Calculations on the gas-phase protolysis Ni(tmeda)ClF + HF → Ni(tmeda)F2 + HCl (tmeda: tetramethylethylenediamine) with collision-limit rate theory on PBE0-D3(BJ)//ωB97X-D3(BJ) (remark: the same calculation in ωB97M-V missed its lab check on rates; no saddle was found, and the real rate may be far lower) yield a decadic logarithm of an upper limit on the reaction rate constant in cm³ per molecule per second at 100 °C in the high-pressure limit of -18.2, a decadic logarithm of an upper limit on the reaction rate constant in cm³ per molecule per second at 200 °C in the high-pressure limit of -16.3, a decadic logarithm of an upper limit on the reaction rate constant in cm³ per molecule per second at 300 °C in the high-pressure limit of -15.0 and a decadic logarithm of an upper limit on the reaction rate constant in cm³ per molecule per second at 400 °C in the high-pressure limit of -14.1.